Calculated properties

We ran r2SCAN on Rb3TaSeTe3 (R3m) (on the lattice of K3TaSeTe3) and found that its mean distance to the nearest neighbour is 2.811 Å and its mean distance from the Rb site to its 5 nearest neighbours is 3.531 Å.

We ran HSE06 on orthorhombic Ta2Ba2O7 (Imma) (in the unit cell of Ba2Bi2O7) and found that its mean distance to the nearest neighbour is 2.124 Å and its mean distance from the Ta site to its 6 nearest neighbours is 2.049 Å.

We ran HSE06+D3 on trigonal TiHf2S6 (P-3m1) (ε_biax = +2% in the (0001) plane, all other strains zero) and found that its mean distance to the nearest neighbour is 2.510 Å, its shortest distance from Ti to its first shell of neighbours is 2.464 Å and its longest distance from Ti to its first shell of neighbours is 2.464 Å.

We ran r2SCAN on tetragonal Zn2Pb3Te5 (I-4m2) (in the unit cell of Hg3Zn2Te5) and found that its mean distance to the nearest neighbour is 2.698 Å and its mean distance from the Pb site to its 4 nearest neighbours is 2.940 Å.